{"formula": "tetragonal PVO4", "sg": "I-4, tetragonal", "xc": "PBE", "G_Hill [GPa]": 9.01, "Young's modulus E in the Hill approximation [GPa]": 23.13, "second-order elastic constant C11 [GPa]": 37.65, "second-order elastic constant C12 [GPa]": -1.92, "second-order elastic constant C13 [GPa]": 15.01, "second-order elastic constant C33 [GPa]": 32.65}
{"formula": "tetragonal Ge4SnSiN8", "sg": "I-4, tetragonal", "xc": "PET-MAD-S 1.6 (machine-learned potential)", "G_Hill [GPa]": 99.88, "Young's modulus E in the Hill approximation [GPa]": 257.5, "max. Γ phonon freq. (computed cell) [1/cm]": 871.2, "alloy formation enthalpy from the I-42d parent compounds Ge2SiN4 and Ge2SnN4 [meV atom⁻¹]": 52.15, "νH": 0.289, "empirically predicted hardness HV [GPa]": 15.08}
{"formula": "4H-elemental silver", "sg": "P63/mmc, hexagonal", "case": "(0001)-oriented surface, 11.7 Å thick", "xc": "LDA", "remark": "doubtful: it includes the strain energy of another functional's geometry", "surface energy γ [J/m²]": 1.18, "experimental value": "Ag (Fm-3m): mean surface energy = 1.14 J/m² (crystal-vapor)"}
{"formula": "BiSbSe3", "sg": "R3m", "case": "sheet, 1 layer", "xc": "HSE06@PBE", "computed lowest direct bandgap [eV]": 1.474}
{"formula": "VPtNi", "sg": "Imm2", "case": "(100) surface, 6.6 Å film", "xc": "PBEsol", "average DOS within approximately ±0.2 eV of the Fermi level [states/eV per atom]": 1.181}
{"formula": "Ge7SeTe6", "sg": "R3", "xc": "r²SCAN", "cell length a [Å]": 10.97, "c [Å]": 11.05}
{"formula": "tetragonal CrAu4", "sg": "I4/m, tetragonal", "case": "(110)-oriented surface, 9.2 Å thick", "xc": "PBE", "remark": "doubtful: differences from other cells or methods may come from unequal k-meshes, smearings or other settings", "highest spin moment of any atom [Bohr magnetons]": 3.580}
{"formula": "MoSeS", "case": "sheet", "xc": "PBE", "remark": "doubtful: it includes the strain energy of another functional's geometry", "mixing energy relative to isostructural MoS2 and MoSe2 sheets [meV atom⁻¹]": -2.098}
{"formula": "AlBNAs", "sg": "Cm", "case": "(010) surface, 5.3 Å film", "xc": "LDA", "computed bandgap [eV]": 1.28}
{"formula": "L10 FePt", "sg": "P4/mmm", "case": "(101) surface, 4.4 Å film", "xc": "PBE", "average DOS within approximately ±0.2 eV of the Fermi level [states/eV per atom]": 0.992, "spin polarization ratio near the Fermi energy [%]": -63.00, "highest spin moment of any atom [Bohr magnetons]": 3.061}
{"formula": "monoclinic Si5GeN8", "sg": "Cc, monoclinic", "case": "C-on-N substitution (site 8 of 8), 1/16 substitution", "xc": "MACE-MPA-0 (machine-learned potential)", "energy of substitution [eV]": 2.71}
{"formula": "cubic nickel disilicide", "sg": "Fm-3m, cubic", "case": "(111)-oriented surface, 15.7 Å thick", "xc": "PBE", "mean distance to the closest neighbouring atom [Å]": 2.340, "film thickness measured between the outermost atomic centers [Å]": 13.93, "shortest nearest-neighbor distance [Å]": 2.320}